Calculations on ZrCdO2Br2 (No. 99) with PBE+D3(BJ) yield a ρ of 5.754 g/cm^3, an average nearest-neighbor distance ⟨dNN⟩ of 2.436 Å, an a-axis lattice constant of 3.682 Å, a lattice parameter c of 8.419 Å and an average distance from the Cd site to its 4 nearest neighbors of 2.384 Å. With LDA, we obtain for ZnCoO2 (No. 156) (-2% isotropic strain within the (0001) plane) (remark: not the ground state; doubtful: the average over energy may be far from the value at the Fermi level itself, and can even change the other way) a near-Fermi-level density of states (DOS, window half-width ≈ 0.2 eV) of 0.637 states/eV per atom. With GW (G0W0 from PBE), we obtain for cesium lead trichloride (No. 160) (-0.5% isotropic strain within the (0001) plane) a calculated smallest valence-to-conduction band gap at the same k-point of 3.172 eV. With PBE, we obtain for NiLiO6Cl (No. 149) an electron band mass of 2.68 m_0.